Q: What does r2SCAN+rVV10 give for the (110) surface of YAg2Al in Fm-3m (11.9 Å film) (remark: doubtful: it includes the strain energy of another functional's geometry)?
A: The surface energy is 1.38 J m⁻².

Task: estimate the MACE-MPA-0 (machine-learned potential) result for tetragonal PbSnIn₂Pt₄Ba₄Ge₈ in No. 107.
Answer: bulk modulus 63 GPa